{"formula": "orthorhombic S3 Se1 Sn1 W1", "sg": "Imm2", "case": "(110) slab, 10.2 Å film", "xc": "mBEEF", "remark": "doubtful: it includes the strain energy of another functional's geometry", "surface energy [J/m2]": 0.2}